Computed values

At the r2SCAN meta-GGA level, Hf₂C [No. 164] (cell parameters taken from Nb₂C) shows an average distance from each atom to its closest neighbor of 2.200 angstrom and a mean distance between the hafnium site and the 3 closest atoms of 2.200 angstrom.

At the DFT (PBEsol) level, AuAg [P21/m] (on the lattice of AuIn) shows an average distance from each atom to its closest neighbor of 2.809 angstrom and a mean distance between the silver site and the 7 closest atoms of 2.925 angstrom.

According to DFT (PBEsol), SnGaFe₄Os₂ [No. 38] (biaxially strained by +2.4% in the (010) plane, cell otherwise fixed) has an average distance from each atom to its closest neighbor of 2.552 angstrom, a minimum first-shell distance around Os of 2.590 angstrom and a first-shell Os bond distance (max.) of 2.887 angstrom.

At the r2SCAN meta-GGA level, In₇MgCaSr [No. 115] shows an average distance from each atom to its closest neighbor of 3.007 angstrom, an a-axis length of 4.744 angstrom, a lattice constant c of 24.90 angstrom and an average first-shell bond length around the In site of 2.915 angstrom.

According to r2SCAN meta-GGA, In₄GaAs₃Bi₂ [No. 44] (cell parameters taken from In₄GaAs₃Sb₂) has an average distance from each atom to its closest neighbor of 2.757 angstrom and a mean distance between the bismuth site and the 6 closest atoms of 3.072 angstrom.

According to DFT (PBEsol), Al₄CuNi₄Ir [No. 8] (biaxially strained by +3% in the (100) plane, cell otherwise fixed) has an average distance from each atom to its closest neighbor of 2.482 angstrom, a minimum first-shell distance around Cu of 2.546 angstrom and a first-shell Cu bond distance (max.) of 2.731 angstrom.

At the r2SCAN meta-GGA level, AuNi [No. 166] shows an average distance from each atom to its closest neighbor of 2.667 angstrom and a lattice constant c of 12.76 angstrom.

According to r2SCAN meta-GGA, Zn₂AgMgTe₄ [No. 40] (cell parameters taken from MgAgZn₂Se₄) has an average distance from each atom to its closest neighbor of 2.580 angstrom and a mean distance between the tellurium site and the 4 closest atoms of 2.712 angstrom.

According to HSE06+D3, C6H16B2Cl4N2 [P-1] (+4.5% biaxial strain in the (001) plane, other dimensions held) has an average distance from each atom to its closest neighbor of 1.248 angstrom, a minimum first-shell distance around C of 1.084 angstrom and a first-shell C bond distance (max.) of 1.092 angstrom.

According to DFT (PBEsol), copper hydride [No. 186] (biaxially strained by +2.4% in the (0001) plane, cell otherwise fixed) has an average distance from each atom to its closest neighbor of 1.737 angstrom, a minimum first-shell distance around Cu of 1.737 angstrom and a first-shell Cu bond distance (max.) of 1.749 angstrom.

At the HSE06 hybrid DFT level, Ca₃SiO [No. 62] (biaxially strained by +1% in the (010) plane, cell otherwise fixed) shows an average distance from each atom to its closest neighbor of 2.526 angstrom, a minimum first-shell distance around O of 2.369 angstrom and a first-shell O bond distance (max.) of 2.390 angstrom.

At the r2SCAN meta-GGA level, Zr3AlC [Pm-3m] (+1% biaxial strain in the (001) plane, other dimensions held) shows an average distance from each atom to its closest neighbor of 2.459 angstrom, a minimum first-shell distance around Zr of 2.259 angstrom and a first-shell Zr bond distance (max.) of 2.282 angstrom.